PET-OMAD-S (machine-learned potential) run on Al2 Ga2 Sr1 (010) in Imm2, 4.5 Å thick finished: surface energy = 0.78 J/m2
PBE run on CrSi in P213, (001) surface, 9.1 Å film (remark: doubtful: it includes the strain energy of another functional's geometry) finished: surface energy = 2.21 J/m2
r2SCAN run on Mn1 Sn2 (101) in I4/mcm, 8.2 Å thick (remark: doubtful: it includes the strain energy of another functional's geometry) finished: surface energy = 0.63 J/m2
r2SCAN run on ordered In₀.₂Ga₀.₈As₀.₈Sb₀.₂ (112̄0) in R3m, 4.1 Å thick (remark: doubtful: it includes the strain energy of another functional's geometry) finished: surface energy = 0.47 J/m2